Q: What does PBEsol give for the (11-20) face of BaZnGa in P6_3/mmc (6.5 Å film)?
A: The surface formation energy is 0.73 J m⁻².

Q: What does PBEsol give for a neutral Ga interstitial in Y3Ru3Ga8 in C2/m (28-atom cell)?
A: The mean density of states in a window of roughly ±0.4 eV centred on EF is 0.490 states/eV per atom.

Q: What does PBEsol give for Au(Ni) in CoPd2Ni in P-6m2 (1 in 9)?
A: The energy of substitution is -0.14 eV.

Task: estimate the WC result for the (100) face of rhodium monoarsenide in Pnma (5.6 Å film).
Answer: workfunction 4.96 eV

Task: estimate the r2SCAN result for Hf15Te11Br in Cm.
Answer: mean density of states in a window of roughly ±0.4 eV centred on EF 0.519 states/eV per atom

Task: estimate the HSEsol result for the (100) face of RbMgMnCl6 in C2 (9.8 Å film).
Answer: ionization potential 7.94 eV

Q: What does PBEsol give for KLaYMnO5 in Imm2?
A: The mean density of states in a window of roughly ±0.4 eV centred on EF is 0.186 states/eV per atom, the electron spin polarization in an energy window around EF is 85.18 % and the largest on-site spin moment is 3.301 μB.

Task: estimate the rev-vdW-DF2 result for P substituting for Te (site 1 of 4) in GeSc2Te4 in R3m (25% P).
Answer: mean density of states in a window of roughly ±0.4 eV centred on EF 0.294 states/eV per atom